Simulation summary

DFT (r2SCAN) run on MnNi5 in Cmmm, oxygen in an interstitial position finished: O binding energy (one added atom) = 0.19 eV, effective volume of one added oxygen atom = 10.5 Å³, change in the cell's net magnetic moment due to a single oxygen interstitial = 1.11 Bohr magnetons
DFT (r2SCAN) run on B1 CrN, oxygen in an interstitial position finished: O binding energy (one added atom) = -1.73 eV, effective volume of one added oxygen atom = 10.8 Å³, change in the cell's net magnetic moment due to a single oxygen interstitial = 0.00 Bohr magnetons